Calculated properties

* Lu₂NiO₆V in R3̄, on the lattice of La2VNiO6: DFT (r2SCAN) net magnetization 0.30 Bohr magnetons per atom
* NbPt₂W in Cmmm: rSCAN formation energy -0.44 eV/atom
* NbSe₄Y in I4₁/a: DFT (PBEsol) average volume per atom 25.4 Å³/atom
* In2CoNiSb2 in R3m: DFT (r2SCAN) cell parameter a 4.368 Å, cell length c 21.42 Å, density 8.318 g/cm3, mean nearest-neighbor separation 2.659 Å
* Mg4Zn3O7 in R3m, -3% biaxial strain in the (11-20) plane: DFT (PBEsol) calculated energy gap 2.46 eV
* D019 Fe3Ga in P63/mmc, +2% uniaxial strain along [0001]: CHGNet 0.3.0 (machine-learned potential) energy relative to the unstrained structure 1.873 meV per atom, σ_uniaxial (tensile > 0) 2.373 GPa
* VTa3C3Si in R3m: MACE-MPA-0 (machine-learned potential) polycrystalline shear modulus in the Voigt-Reuss-Hill approximation 34.80 GPa, Hill-averaged Young's modulus 98.91 GPa, C11 340.4 GPa, C12 149.6 GPa, C13 156.2 GPa, C33 280.4 GPa
* Co₃Fe in I4/mmm: DFT (PBEsol) net magnetization 1.81 Bohr magnetons per atom
* GeSn8C in R3m, at 1.5 GPa: GFN1-xTB (tight binding) average volume per atom 27.4 Å³/atom
* Rb2TaBr6 in Fm-3m: WC formation energy -1.59 eV/atom
* gallium dibromide (GaBr₂) in C2/m: r2SCAN+rVV10 onset energy of strong light absorption (abs. coeff. 10/μm) 3.299 eV, optical reflectivity at a wavelength of 589 nm 13.79 %, refractive index at a wavelength of 589 nm 2.182, imaginary refractive index (589 nm) 0.000, refractive index at a wavelength of 193 nm 2.119, imaginary refractive index (193 nm) 0.998
* AlAs₃Ga₄Sb₂ in Imm2: DFT (PBEsol) B0 61 GPa
* Nb₁₀Ta in C2/m: DFT (r2SCAN) minimum first-shell distance around Nb 2.840 Å, longest Nb bond length in the first coordination shell 2.876 Å
* AlGaTi₁₀Zn₈ in I4/mmm: r2SCAN+SOC formation energy -0.28 eV/atom
* Rb2SnH5F in I4mm, +2.25% uniaxial strain along [100]: hybrid DFT (HSE06) calculated minimum direct energy gap 3.237 eV, median photon energy of the optical transitions 8.925 eV, energy relative to the unstrained structure 0.420 meV per atom, σ_uniaxial (tensile > 0) 0.387 GPa
* LiPtSn in F4̄3m: SCAN+rVV10 electronic density of states near the Fermi level (within about 0.2 eV) 0.432 states/eV per atom, mean Fermi speed 8.917 10⁵ m/s